Simulation summary

tetragonal Al2WMn (P4/mmm, No. 123) by SCAN -> magnetic moment 0.8 Bohr magnetons per atom
tetragonal VTaK2O6 (P4mm, No. 99) by MACE-MPA-0 (machine-learned potential) -> lowest zone-center optical phonon frequency (negative if imaginary) -232.8 cm^-1